Formula  Space group  Case  Functional  Remark  Step formation energy per period [meV]  Step formation energy per length [meV/Å]
Ni  Fm-3m, No. 225  {100}-microfaceted close-packed step (A step) on the (111) surface, obtained from the unreconstructed stepped (112) surface with single-layer steps and 5.7 Å terraces  RPBE on rescaled PBEsol geometries  the same calculation in r2SCAN+rVV10 missed its lab check  363  144.6
Co  P6_3/mmc, No. 194  [-12-10]-oriented step edge, as found on vicinal surfaces inclined toward (0001), on the (10-11) face, (20-23) vicinal slab, no reconstruction, step height 1 layer, terrace width 10.0 Å, short first interlayer spacing on the terrace, lowest-energy step-edge termination (PBEsol), minimum coordination number 7 at Co  RPBE on rescaled PBEsol geometries  the same calculation in r2SCAN+rVV10 missed its lab check; depends on the convention for the terraces' area, here their perpendicular projection  195  77.7